Computed values

When BaSiN2 (Cmce) is calculated with strained cells' stresses (r²SCAN+rVV10), the longitudinal modulus, as AMSET was given it is 164 GPa.
We ran strained cells' stresses (r²SCAN) on chalcopyrite copper aluminum ditelluride (temperature: 900, bands: hse06, carriers: electrons, doping: 19) and found that its longitudinal modulus, as AMSET was given it is 92 GPa.
When the (011) face of Y5In2O2 (Imma) is calculated with r²SCAN, the work function is 3.28 eV.
We ran r²SCAN on the (013) face of Sc3Ni4Ge4 (Immm) (no spin) and found that its surface energy is 1.73 J/m².
When KSn(SO4)F (P-1) is calculated with HSE, the theoretical least direct gap is 5.00 eV.
We ran r²SCAN on the (20-21) face of SrIn2As2 (P63/mmc) and found that its surface energy is 0.72 J/m².
When Ca2ZnSi (Amm2) is calculated with r²SCAN, the density is 2.86 g/cm³, the energy above competing phases is 51 meV/atom, the cohesive energy is 3.01 eV/atom and the states at Fermi level is 0.40 per eV per atom.
We ran r²SCAN on FeSiB (C2/m) and found that its shear modulus is 156 GPa and its Young's modulus is 376 GPa.
When the (131) face of ZrPt (Cmcm) is calculated with r²SCAN+rVV10, the surface energy is 2.22 J/m².
We ran r²SCAN on Rh3Sn (P63/mmc) and found that its bulk modulus is 223 GPa.
We ran GGA-PBEsol on Ba2ScAs2 (Ibam) (wavelength: 633, thickness: 10) and found that its least plasma energy over polarisations is 1.88 eV, its ratio of the second-greatest to the greatest of the three principal plasma energies is 0.91, its reflectance at 633 nm is 29 %, its plasmonic quality −ε1/ε2 at 633 nm is 0.00, its lightness L* is 63 and its redness a* is -2.
When La4Ni2InB6 (R-3m) is calculated with r²SCAN, the magnetic moment is 0.00 μB per atom.
When the (010) surface of In5Te6 (C2/m) is calculated with r²SCAN+rVV10, the surface energy is 0.42 J/m².
When Tl3NbS4 (I-43m) is calculated with the Wannier-Mott model (on r²SCAN's masses and permittivity), the binding energy of the exciton by the Wannier-Mott model is 0.150 eV and the radius of the exciton by the Wannier-Mott model is 7.2 Å.
When YCd4 (I4/m) is calculated with r²SCAN+rVV10, the density is 7.93 g/cm³, the energy above competing phases is 70 meV/atom, the cohesive energy is 2.14 eV/atom and the states at Fermi level is 0.30 per eV per atom.
We ran r²SCAN on BaCu6P2 (P4/mmm) and found that its density is 6.69 g/cm³, its energy above competing phases is 2 meV/atom, its cohesive energy is 3.95 eV/atom and its states at Fermi level is 0.29 per eV per atom.
We ran Boltzmann equation in r²SCAN+rVV10 on ordered MgTe0.75S0.25 (Pmm2) and found that its share of the lattice thermal conductivity that is tunnelling between modes at 300 K by the Boltzmann equation in r2SCAN is 0.94 %, its ratio of the best direction's lattice thermal conductivity to the worst's at 300 K by the Boltzmann equation in r2SCAN is 1.37, its lattice thermal conductivity in its worst direction at 300 K by the Boltzmann equation in r2SCAN is 6.97 W/(m K), its mean width of the phonons, as a share of their frequency, at 300 K by the Boltzmann equation in r2SCAN is 0.87 % and its mean lattice thermal conductivity at 300 K by the Boltzmann equation in r2SCAN is 7.91 W/(m K).
When Tl2Cu2SnS4 (Ibam) is calculated with r²SCAN, the magnetic moment is 0.00 μB per atom.
We ran r²SCAN on Mn3Si2Se6 (P-31c) and found that its formation energy is -0.72 eV per atom.
We ran HSE on MgGa2PbAs4 (I-42m) and found that its theoretical least direct gap is 0.72 eV.
When ordered Sr0.2Ca0.8O (C2/m) is calculated with r²SCAN0, of the electrons alone, at long wavelengths, the birefringence is 0.001 and the refractive index is 1.795.
We ran a model fitted to full electron-phonon transport (PBEsol, on bands fitted to HSE06's, with spin-orbit coupling) on Cs3Au3As2 (R-3m) and found that its best power factor with holes, as a mean over directions, by a model fitted to full matrix elements is 2.5 μW/(cm K²).
We ran Ziman's formula (on r²SCAN's electron-phonon coupling, with PBEsol's spin-orbit correction) on La3HfPd12 (P4/mmm) and found that its rise of the phonon-limited resistivity with temperature at 300 K in r2SCAN, with any correction for spin-orbit coupling is 0.348 % per K.
When ScMg2Al (Pmmm) is calculated with r²SCAN, the volume is 20.4 Å³ per atom.